r2SCAN+SOC predicts that free holes in β-BiKSe2 (remark: The undoped crystal's own electrons and holes change the coefficient by 10 μV/K or more up to 10¹⁹ per cm³ at 900 K, and the second set's often at heavier doping and lower temperature too. Those values, of which some even have their sign reversed, hang on the gap, and on giving electrons and holes the same relaxation time. r2SCAN usually makes a gap too narrow. HSE06 gives these bands a gap of 1.17 eV) has a Seebeck coefficient at 300 K (doping 1e+18 per cm³) of 762 μV/K, a Seebeck coefficient at 300 K (doping 1e+19 per cm³) of 564 μV/K, a Seebeck coefficient at 300 K (doping 1e+20 per cm³) of 365 μV/K and a Seebeck coefficient at 300 K (doping 1e+21 per cm³) of 169 μV/K. r2SCAN+SOC gives mobile electrons in SrTa2O6 (strontium metatantalate) [Pnma] a highest power factor over relaxation time (with a coefficient of at least 100 microvolt per K, 300 K) of 7.3 ×10¹⁰ W/(m K² s). r2SCAN+U+rVV10 gives CrF8In2Ti [P-1] (calculated at 300 K) a lattice thermal conductivity within one 100 nm grain (a) of 1.6 W/(m K), a lattice thermal conductivity within one 100 nm grain (b) of 0.93 W/(m K) and a lattice thermal conductivity within one 100 nm grain (c) of 1.9 W/(m K). r2SCAN+rVV10 gives AlAsSSi [P3m1] (calculated at 600 K) a cubic forces at classical thermal displacements percent of harmonic of 22, a four phonon percent of heat carrying phonons scattering of 14 and a tunnelling percent of conductivity of 0.00.